Simulation summary

We ran SevenNet-0 (machine-learned potential) on CoNi3Si4V4 in Pmm2, No. 25 (at 8 GPa) and found that its V/N is 13.2 Å³ per atom. We ran PBEsol on CeCu2Si2 in I4/mmm, No. 139 (at 8 GPa) and found that its lowest q = 0 optical phonon frequency ν_opt (minus sign if imaginary) is 97.07 1/cm. We ran BEEF-vdW on C18H12N2S2 in P-1, No. 2 (at 2 GPa) and found that its calculated band gap is 0.49 eV. We ran PBEsol on CoNi10Rh in I4/mmm, No. 139 and found that its density of states N(E) averaged over approximately E_F ± 0.4 eV is 1.429 states/eV per atom, its spin polarization P close to the Fermi level is -56.96 % and its maximum atom-resolved spin moment is 1.752 μ_B. When CsI2KO6 in Pm, No. 6 (-0.75% biaxial strain parallel to (001)) is calculated with vdW-DF3-opt2, the calculated lowest direct bandgap is 2.989 eV. We ran PBEsol on F3PtTl in Pm-3m, No. 221 and found that its ν (Hill average) is 0.441, its longitudinal sound velocity v_l (polycrystalline) is 3.349 km s⁻¹, its polycrystalline transverse sound velocity is 1.090 km s⁻¹ and its Debye temperature (elastic) is 146.5 K. When Ti4InAs3 in P63/mmc is calculated with MACE-MPA-0 (machine-learned potential), the incompressibility is 98 GPa. We ran MS1 on C5Nb4Si in R3m, No. 160 (remark: doubtful: it includes the strain energy of another functional's geometry) and found that its heat of formation is 0.50 eV atom⁻¹.